DFT results

r2SCAN on r2SCAN+rVV10 geometries run on free-standing TiO2 in the rutile structure (P42/mnm, (110) slab, thickness = 6 cation layers), p(2×1), clean surfaces, 2 Nd on Ti sites plus 1 O vacancy per 38 Å², dopants one cation layer below the surface (remark: not checked against measurements) finished: solution energy (taking up hexagonal Nd2O3 and giving off rutile TiO2) = 0.541 eV per Nd, E_vac offset change vs. undoped film (dopant-side face − far face) = 0.18 eV
r2SCAN+rVV10 run on free-standing (100) slab of polar orthorhombic (Pca21) ZrO2 with 6 cation layers, 1×2 surface cell, polar axis c, bare, 2 Nd on the Zr sublattice and 1 O vacancy per 51 Å² cell, defects in the middle layers (remark: not checked against measurements; the doped film is only metastable) finished: energy of solution of Nd from hexagonal Nd2O3, releasing monoclinic ZrO2 = 0.722 eV per Nd, abs. change in face-to-face E_vac offset (doped vs. undoped) = 0.42 eV